Computed values

Within transition-state theory on r²SCAN+rVV10 (no better than guessing on published processes), the initial uptake of HfCl4 after the inhibitor acetic acid (100 Pa; a full layer wherever it stays) on pristine Cu(111) against a β-Si3N4(0001) surface carrying 6.0 OH and 6.0 NH groups per nm² (precursor pressure of 10 Pa) (remark: this method missed its lab check on sticking probabilities; first steps on ideal surfaces, not a film's selectivity; the slab has a lower form; this approach missed its lab check on selectivity; uptake on Cu(111) is rough; uptake on hydroxylated Si3N4 may be too low) is found to have a log₁₀ of the uptake selectivity ratio, Cu(111) over hydroxylated Si3N4, at 350 °C of 6.2.